First-principles data

crystal  space group  system  theory  average volume per atom [Å³ per atom]
ordered Sn0.2Si0.4Ge0.4  Cm  under 1.5 GPa  GGA-PBEsol  23